Calculated properties

Formula; Space group; Case; Functional; Remark; Result
zinc blende Si0.5Ge0.5; F-43m; Au replacing Si (Au_Si), alloy with ordered site occupancy, spin-only moment 1 μ_B at charge state 0, 0 μ_B at charge state -1; DD-r²SCAN; the spin is unsure; "generalised configuration coordinate offset ΔQ between the 0 and -1 charge states 2.05 amu^½ Å; largest atom displacement on changing charge state, 0/-1 0.09 Å"
alpha-Al2O3; R-3c; complex of F replacing O and a missing O atom (F_O–v_O), total spin moment of 0 μB in the +3 charge state and 1 μB in the +2 charge state, with a metastable structure in the +2 charge state; DD-r²SCAN; the pair isn't bound at some charges; "generalised configuration coordinate offset ΔQ between the +3 and +2 charge states 2.09 amu^½ Å; largest atom displacement on changing charge state, +3/+2 0.23 Å"